First-principles data

* α-quartz SiO2 [P3221], interstitial H, charge +1, atom: O with 1 H at 1.00 Å and 2 Si at 1.75 to 1.76 Å, 1.0 Å from the defect: PBEsol ΔSCF on r²SCAN geometries (remark: such values missed their lab check) O 1s XPS chemical shift relative to the defect-free host 3.65 eV
* gas-phase dissociative ionization e⁻ + AuMe2 → AuMe⁺ + CH3 + 2 e⁻: PBE0-D3(BJ)//ωB97X-D3(BJ) (remark: not checked against measurements) 0 K thermochemical threshold energy 10.45 eV
* *MoF$_{5}$ + *Zn → *MoF$_{4}$ + *ZnF on Mo(110): harmonic transition-state theory on r²SCAN+rVV10//rev-vdW-DF2 (remark: the same calculation in rev-vdW-DF2 missed its lab check on barriers; only an estimate, as no saddle converged) log10 of the site-normalized forward rate constant in s⁻¹ at unit coverages, 200 °C 7.7, log10 of the site-normalized forward rate constant in s⁻¹ at unit coverages, 300 °C 8.5, log10 of the site-normalized forward rate constant in s⁻¹ at unit coverages, 400 °C 9.1, log10 of the reverse reaction rate per site in s⁻¹ at unit coverages and 300 °C 6.2
* interstitial H in amorphous In-Ga-Zn oxide (In:Ga:Zn = 10:1:1), charge -1, with H bonded to In at 1.87 Å, In at 2.19 Å, and 2.41 Å from the nearest O: DFT (r2SCAN) (remark: a learned potential made the glass; this method's wavenumbers just missed their lab check) highest-frequency H vibrational mode (harmonic) 1315 1/cm, net charge on H by Bader partitioning -0.44 e
* (2×1)-reconstructed Si$_{0.5}$Ge$_{0.5}$(100) with each dimer atom capped by one H, reaction Si-H* + Hf(NMe2)4 → Si-Hf(NMe2)3* + HNMe2 (Hf(NMe2)4 = tetrakis(dimethylamido)hafnium), 1.22 nm² cell, gas at 10 Pa: transition-state theory on optB88-vdW//r²SCAN+rVV10 (remark: r2SCAN+rVV10 missed its lab check on sticking probabilities; a lower path may exist; one random arrangement of the alloy; with estimated vibrations) log10 of the forward rate constant from the adsorbed state (s⁻¹) at 250 °C 7.1
* monoclinic HfO$_{2}$ [P2$_{1}$/c], Al atom occupying a Hf lattice site adjacent to an O vacancy, charge +2, spin 1/2, on the O site with 3 Hf at a mean 2.08 Å, about C1 symmetry: DD-PBE0 on HSE06 geometries spin population summed over all Al atoms -0.01 electrons, spin population summed over all Hf atoms -0.01 electrons, spin population summed over all O atoms 1.02 electrons
* wurtzite ZnO [P6$_{3}$mc], Na atom occupying a Zn lattice site adjacent to a H interstitial, charge 0: DFT (r2SCAN) (remark: such values missed their lab check, which had only other elements) initial-state Zn 2p core-level binding-energy shift relative to the perfect crystal (single atom 2.3 Å from the defect center, lower value of the 2 inequivalent sites at that distance) 0.47 eV, initial-state Zn 2p core-level binding energy shift relative to the pristine crystal, averaged over 2 atoms at 2.3 Å from the defect center (higher value of 2 inequivalent site types at that distance) 0.56 eV, Zn 2p binding-energy shift from the defect-free crystal in the initial-state approximation (average of 3 atoms 4.0 Å from the defect center) 0.17 eV, initial-state Zn 2p core-level binding energy shift relative to the pristine crystal for an atom 4.8 Å from the defect center -0.23 eV
* polar orthorhombic (Pca21) ZrO2 with Sc on 6.25% of the cation sites and F on 3.12% of the anion sites, stress-free, one quasi-random Zr30Sc2O62F2 cell: r²SCAN+rVV10 mean Born dynamical charge of Sc 3.99 e, mean Born dynamical charge of Zr 5.35 e, mean Born dynamical charge of O -2.67 e, mean Born dynamical charge of F -1.54 e
* aqueous cleavage of the Ge-Ge bond of Ge(OGeH3)3-GeH3 (a cluster model of germanium under its native oxide) by water, 3 further explicit waters, in pure water, associative path: PBE0-D3(BJ)/SMD//B3LYP-D4 (remark: this method missed its lab check; in ωB97M-V/SMD it lies below a neighboring minimum, so is no barrier from that side) Gibbs activation energy ΔG‡ of TS1 measured from the separate reactants (2 H transfers with formation of the Ge-O bond, 25 °C) 79.9 kJ/mol
* amorphous In-Ga oxide (In:Ga = 2:1), Ga atom (bonded to 5 O; 3.61 Å from the defect) at interstitial H (charge +1; as a hydroxyl; nearest metals Ga at 2.4 Å, In at 2.4 Å, Ga at 2.6 Å, Ga at 2.6 Å and In at 2.8 Å): HSE06 on r²SCAN geometries (remark: such values missed their lab check; a learned potential made the glass; includes a lasting rearrangement of the glass; the sign means little, as η is near 1) NQCC C_Q for Ga-71 -13.5 MHz
* Σ3 (11$\bar{1}$)/($\bar{1}$$\bar{1}$5)[1$\bar{1}$0] asymmetric tilt grain boundary in CsCl-type RhAl: DFT (r2SCAN) radius of the largest empty sphere, measured to the nearest atom center 2.07 angstrom
* aqueous ligand substitution [TaO(OH)$_{3}$(H$_{2}$O)$_{2}$] + NH$_{3}$ → [TaO(NH$_{3}$)(OH)$_{3}$(H$_{2}$O)] + H$_{2}$O: ωB97M-V/SMD//B3LYP-D4 with no outer waters (remark: not checked against measurements, and ωB97M-V/SMD's mean absolute error on binding constants is 8.1 log units) logarithm of the equilibrium constant (log_10 K) at 25 °C 4.1, standard reaction free energy ΔG° at 25 °C -23.4 kJ/mol
* an isolated pair of neutral Ar and Ca atoms, lowest electronic state found, relative to the separate atoms: scalar-relativistic CCSD(T) (remark: not checked against measurements) E$_{int}$ at R = 0.5 Å 836.8 eV, E$_{int}$ at R = 0.6 Å 513.0 eV, E$_{int}$ at R = 0.7 Å 335.0 eV, E$_{int}$ at R = 0.8 Å 216.5 eV, E$_{int}$ at R = 0.9 Å 140.2 eV, E$_{int}$ at R = 1 Å 94.61 eV
* Pb-doped polar orthorhombic HfO$_{2}$ (Pca2₁) with Pb on 9.38% of cation sites and charge-compensating vacancies on 4.69% of O sites, stress-free, one quasi-random Hf29Pb3O61 cell, uniform polarization reversal with oxygen crossing the cation planes, through Pbcm: HSE06 on r²SCAN+rVV10 geometries theoretical bandgap energy (at the transition state) 4.01 eV
* gaseous ZnEt⁻, singlet, anion of: ethylzinc: ωB97X-D3(BJ) distance from central Zn to ligand C 2.156 angstrom
* F_i in amorphous InGaZnO$_{4}$ with a low mass density of 5.24 g/cm³, mean over sites, Fermi level at the conduction band minimum, against ½F2: hybrid DFT (HSE06) (remark: a learned potential made the glass; not checked against measurements) energy required to form the defect in charge state -1 -3.27 eV
* tetragonal Mg1 P1 Pd5 [P4/mmm]: DFT (r2SCAN) a 3.907 angstrom, length of lattice vector c 6.908 angstrom
* C adatom on the Rh(111) surface with an initial CO areal density of 6.0 nm⁻², 1.01 nm² cell: rev-vdW-DF2 net QTAIM charge on the adsorbate -0.34 e, Δφ on adsorption 0.01 eV, highest harmonic vibrational frequency of the adsorbate 575 1/cm
* amorphous gallium zinc oxide (1:5 Ga:Zn) with one O replaced by F, at an O site originally bonded to Ga at 1.81 Å, Zn at 1.86 Å, Zn at 1.92 Å, Fermi level at the conduction band minimum, against ½F2 and ½O2: hybrid DFT (HSE06) (remark: a learned potential made the glass; not checked against measurements; one site in one model; the ion has left its site, so it's more like an interstitial near a neutral vacancy) energy required to form the defect in charge state -1 -0.12 eV
* the reaction CH3CHCH2* → CH3CHCH* + H* on Si-terminated C49-TiSi2(021) (axes a < c < b): RPBE//rev-vdW-DF2 (remark: the barrier may be too low, as DFT didn't follow the whole path) barrier height from the adsorbed reactant to the transition state 1.02 eV, energy of the activated complex relative to the reactant in the gas phase 0.73 eV
* neutral Ni atom interacting with a neutral Nb atom in vacuum, lowest electronic state found, relative to the separate atoms: scalar-relativistic MP2 (remark: not checked against measurements) E$_{int}$ at R = 0.3 Å 7469.2 eV, E$_{int}$ at R = 0.35 Å 4997.3 eV, E$_{int}$ at R = 0.4 Å 3481.9 eV, E$_{int}$ at R = 0.45 Å 2480.2 eV, E$_{int}$ at R = 0.5 Å 1811.3 eV, E$_{int}$ at R = 0.6 Å 1006.3 eV
* neutral As atom interacting with a neutral Se atom in vacuum, lowest electronic state found, head-on collision, by centre-of-mass energy: scalar-relativistic CCSD(T) (remark: not checked against measurements) minimum approach distance at an energy of 1 eV 1.715 angstrom, minimum approach distance at an energy of 3 eV 1.653 angstrom, minimum approach distance at an energy of 10 eV 1.514 angstrom, minimum approach distance at an energy of 30 eV 1.316 angstrom, minimum approach distance at an energy of 100 eV 1.049 angstrom, minimum approach distance at an energy of 300 eV 0.816 angstrom
* NiCl2(10-14), reaction Ni* + Cl* + Hhfac(g) → Ni(hfac)* + HCl(g) at a top Ni atom (originally bonded to 5 Cl), 1.44 nm² cell: rev-vdW-DF2//r²SCAN+rVV10 (remark: not checked against measurements) energy of reaction for ligand uptake 0.50 eV
* bixbyite-structure Y$_{2}$O$_{3}$(111) fluorinated to 3.1 F per nm², reaction Y(HCOO)* + 2 F* → Y vacancy + YF2(HCOO)(g) at a top Y atom (originally bonded to 3 O and 3 F), 1.94 nm² cell: ωB97M-V//r²SCAN+rVV10 (remark: not checked against measurements; a state may be metastable) desorption energy of the etching product 8.45 eV
* non-crystalline Hf$_{2}$Si$_{2}$O$_{5}$N$_{2}$, reaction Si-N + HF → Si-F + H-N of one molecule with one Si-N bond, at one 1.78 Å bond picked for a low transition state and for a low product, with the attacked Si bonded to 3 O and 1 N, and the leaving N to 3 Si at angles of 116° and 120° to the bond: r²SCAN+rVV10 (remark: a learned potential made the glass) theoretical E$_{LUMO}$ − E$_{HOMO}$ at Γ for the starting cell without the molecule 3.23 eV
* wurtzite-type AlN with yttrium substituted on 33.3% of the cation sites, (0001) film at +2% biaxial strain, one quasi-random Al32Y16N48 cell: DFT (LDA) (remark: not checked against measurements) static dielectric constant perpendicular to c at fixed strain 11.04, static k value along c at fixed strain 15.33
* the gas-phase dissociative ionization e⁻ + Mg(CF3)2 → Mg(CF3) + CF3⁺ + 2 e⁻: ωB97M-V//ωB97X-D3(BJ) (remark: not checked against measurements) 0 K thermochemical threshold energy 11.78 eV
* V_O in amorphous In-Ga-Zn-O (In:Ga:Zn = 1:1:2 at. ratio), mean over 5 sites with 2 Ga + 1 Zn around the O site, Fermi level at the conduction band minimum, against ½O2: hybrid DFT (HSE06) (remark: a learned potential made the glass; not checked against measurements; some of its traps are shallow in r2SCAN, and may ionise in a larger cell) energy required to form the defect in charge state 0 3.78 eV
* reaction Al(CH3)2Cl* → Al(CH3)Cl* + CH3* on Al/Co-terminated CoAl(110) precovered with 1.9 (EtCp) per nm², 1.6 nm² cell: rev-vdW-DF2 (remark: this method missed its lab check on clean surfaces' barriers) energy of the activated complex relative to the reactant in the gas phase -1.24 eV
* unsupported 5-cation-layer Hf$_{0.5}$Zr$_{0.5}$O$_{2}$ (111) slab cleaved from the centrosymmetric orthorhombic Pbcn phase, indexed on a 4.9 × 5.7 × 5.2 Å cell, Hf and Zr in alternate planes, with 2 H2O taken up on each face per 48 Å² cell: one-shot HSE06 on r²SCAN+rVV10 orbitals and geometries (remark: not checked against measurements; sensitive to the arrangement of H; the k-mesh can miss a band edge) ionisation potential referenced to the higher of the two faces' vacuum levels 8.39 eV, E$_{vac}$ − E$_{VBM}$ at the surface with the lower E$_{vac}$ 8.21 eV, electron affinity E$_{ea}$ of the termination with the higher vacuum energy 2.20 eV, χ (surface with lower E$_{vac}$) 2.03 eV, theoretical bandgap energy (counting any surface states) 6.18 eV
* SiH$_{2}$N(CH$_{3}$)$_{2}$(ads) → SiHN(CH$_{3}$)$_{2}$(ads) + H(ads) on Si-terminated PtSi(011) (axes b < a < c): harmonic transition-state theory on rev-vdW-DF2 (remark: this method missed its lab check on barriers) log10 of the forward rate constant in s⁻¹ at 200 °C 3.6, log10 of the forward rate constant in s⁻¹ at 300 °C 5.3, log10 of the forward rate constant in s⁻¹ at 400 °C 6.5, log10 of the reverse reaction rate per site in s⁻¹ at unit coverages and 300 °C 2.4
* gas-phase dissociative electron attachment e⁻ + tBuBr → tBu + Br⁻, parent molecule: tert-butyl bromide: r²SCAN-D4//ωB97X-D3(BJ) (remark: not checked against measurements) 0 K thermochemical threshold energy -0.56 eV